Relaxed structures from a DFT study of the reaction CH3OH* → CH3* + OH* on Ir(111) precovered with 3.1 acac per nm²

They can include metastable forms and reference structures, such as a clean host or a free molecule. Learned potentials proposed many of the starting structures, and made any amorphous part.

A slab (C25H35Ir150O10), relaxed in rev-vdW-DF2 with the first 100 atoms held:
220
Lattice="13.643 0 0 -6.8215 11.8152 0 0 0 30" pbc="T T F"
Ir 1.364 0.788 6
Ir 4.093 0.788 6
Ir 6.821 0.788 6
Ir 9.55 0.788 6
Ir 12.279 0.788 6
Ir 0 3.151 6
Ir 2.729 3.151 6
Ir 5.457 3.151 6
Ir 8.186 3.151 6
Ir 10.914 3.151 6
Ir -1.364 5.514 6
Ir 1.364 5.514 6
Ir 4.093 5.514 6
Ir 6.822 5.514 6
Ir 9.55 5.514 6
Ir -2.729 7.877 6
Ir 0 7.877 6
Ir 2.729 7.877 6
Ir 5.457 7.877 6
Ir 8.186 7.877 6
Ir -4.093 10.24 6
Ir -1.364 10.24 6
Ir 1.364 10.24 6
Ir 4.093 10.24 6
Ir 6.822 10.24 6
Ir 0 0 8.228
Ir 2.729 0 8.228
Ir 5.457 0 8.228
Ir 8.186 0 8.228
Ir 10.914 0 8.228
Ir -1.364 2.363 8.228
Ir 1.364 2.363 8.228
Ir 4.093 2.363 8.228
Ir 6.822 2.363 8.228
Ir 9.55 2.363 8.228
Ir -2.729 4.726 8.228
Ir 0 4.726 8.228
Ir 2.729 4.726 8.228
Ir 5.457 4.726 8.228
Ir 8.186 4.726 8.228
Ir -4.093 7.089 8.228
Ir -1.364 7.089 8.228
Ir 1.364 7.089 8.228
Ir 4.093 7.089 8.228
Ir 6.821 7.089 8.228
Ir -5.457 9.452 8.228
Ir -2.729 9.452 8.228
Ir 0 9.452 8.228
Ir 2.729 9.452 8.228
Ir 5.457 9.452 8.228
Ir 0 1.575 10.456
Ir 2.729 1.575 10.456
Ir 5.457 1.575 10.456
Ir 8.186 1.575 10.456
Ir 10.914 1.575 10.456
Ir -1.364 3.938 10.456
Ir 1.364 3.938 10.456
Ir 4.093 3.938 10.456
Ir 6.822 3.938 10.456
Ir 9.55 3.938 10.456
Ir -2.729 6.301 10.456
Ir 0 6.301 10.456
Ir 2.729 6.301 10.456
Ir 5.457 6.301 10.456
Ir 8.186 6.301 10.456
Ir -4.093 8.665 10.456
Ir -1.364 8.665 10.456
Ir 1.364 8.665 10.456
Ir 4.093 8.665 10.456
Ir 6.821 8.665 10.456
Ir -5.457 11.027 10.456
Ir -2.729 11.027 10.456
Ir 0 11.027 10.456
Ir 2.729 11.027 10.456
Ir 5.457 11.027 10.456
Ir 1.364 0.788 12.684
Ir 4.093 0.788 12.684
Ir 6.821 0.788 12.684
Ir 9.55 0.788 12.684
Ir 12.279 0.788 12.684
Ir 0 3.151 12.684
Ir 2.729 3.151 12.684
Ir 5.457 3.151 12.684
Ir 8.186 3.151 12.684
Ir 10.914 3.151 12.684
Ir -1.364 5.514 12.684
Ir 1.364 5.514 12.684
Ir 4.093 5.514 12.684
Ir 6.822 5.514 12.684
Ir 9.55 5.514 12.684
Ir -2.729 7.877 12.684
Ir 0 7.877 12.684
Ir 2.729 7.877 12.684
Ir 5.457 7.877 12.684
Ir 8.186 7.877 12.684
Ir -4.093 10.24 12.684
Ir -1.364 10.24 12.684
Ir 1.364 10.24 12.684
Ir 4.093 10.24 12.684
Ir 6.822 10.24 12.684
Ir 8.163 0.012 14.936
Ir 10.899 0.012 14.918
Ir 1.348 2.353 14.9
Ir 4.074 2.351 14.898
Ir 6.835 2.375 14.911
Ir 9.547 2.365 14.899
Ir 12.257 2.362 14.937
Ir -0.021 4.702 14.916
Ir 2.702 4.713 14.88
Ir 5.457 4.734 14.903
Ir 8.168 4.736 14.908
Ir 10.914 4.724 14.887
Ir -1.355 7.102 14.896
Ir 1.365 7.1 14.892
Ir 4.09 7.09 14.904
Ir 6.818 7.087 14.905
Ir 9.539 7.099 14.894
Ir 2.722 9.45 14.89
Ir -5.453 9.495 14.912
Ir -2.712 9.472 14.912
Ir 0.004 9.466 14.931
Ir 5.435 9.453 14.922
Ir -1.364 11.811 14.907
Ir 6.795 11.804 14.941
Ir 2.745 0.003 14.983
Ir 5.492 1.608 17.043
Ir 4.074 3.947 17.029
Ir -2.723 6.334 17.028
Ir 6.848 8.682 17.049
Ir 10.91 1.539 17.105
Ir -0.011 1.573 17.08
Ir 2.794 1.613 17.121
Ir 6.807 3.925 17.107
Ir -1.385 3.976 17.129
Ir 9.547 3.973 17.065
Ir 2.705 6.243 17.051
Ir 0.026 6.277 17.067
Ir 5.463 6.285 17.145
Ir 8.221 6.323 17.107
Ir -1.319 8.611 17.11
Ir 4.111 8.576 17.082
Ir -4.101 8.651 17.051
Ir 0.001 11.021 17.12
Ir 2.706 11.003 17.069
Ir 5.418 10.98 17.132
Ir 8.231 1.623 17.238
Ir 1.348 3.902 17.22
Ir 1.416 8.64 17.193
Ir -5.469 11.026 17.154
Ir -2.713 11.023 17.331
O 3.625 8.374 19.048
O 10.473 1.493 19.111
C 0.274 1.8 19.128
O 2.619 2.188 19.1
C 1.41 2.865 19.145
C 9.503 3.671 19.12
C 2.406 9.024 19.132
C 2.667 10.549 19.102
C 9.253 2.139 19.183
O 6.496 3.953 19.246
O -1.532 8.373 19.217
O -0.381 10.984 19.155
O 5.075 10.956 19.241
O -1.75 4.083 19.252
C 5.613 6.184 19.318
O 8.014 6.482 19.308
O -5.656 11.352 19.268
C -1.649 11.373 19.314
C -2.763 10.409 19.394
H 5.605 1.647 19.645
H -0.632 2.186 19.618
H 8.662 4.204 19.578
C 6.855 6.947 19.558
H 1.826 11.048 19.591
C 5.693 4.788 19.748
H 4.745 6.704 19.736
C 0.71 0.562 19.826
C 10.755 4.079 19.785
C -2.436 9.051 19.78
C 3.943 10.899 19.787
H -3.648 10.806 19.896
C 5.03 0.828 20.111
H 2.115 4.664 20.12
H 1.376 7.42 20.141
H 7.549 8.928 20.071
H 3.988 1.141 20.217
H 5.765 8.703 20.176
H 8.006 0.728 20.311
C 1.35 3.891 20.268
H 0.364 4.373 20.284
C 6.742 8.231 20.337
C 1.569 8.494 20.281
H 0.612 9.026 20.337
C 8.432 1.734 20.399
H 7.602 2.436 20.532
H 4.121 3.575 20.501
H -3.914 7.766 20.568
C 4.852 4.304 20.893
C -3.114 8.422 20.96
H 5.476 0.635 21.106
H 1.528 3.399 21.245
C 10.68 4.512 21.221
H 2.118 8.631 21.234
C 0.69 0.538 21.329
H 9.078 1.768 21.298
H 9.957 5.339 21.304
C 3.935 11.006 21.288
H 4.321 5.12 21.398
H 6.834 7.976 21.413
H -2.397 7.79 21.503
H 5.492 3.766 21.611
H -1.981 4.829 21.594
H -3.564 9.164 21.633
H 4.691 11.725 21.629
H 1.636 0.986 21.683
H -0.132 1.147 21.729
H 4.194 10.012 21.695
H -6.192 11.322 21.703
H 2.946 11.283 21.668
H 10.289 3.685 21.837
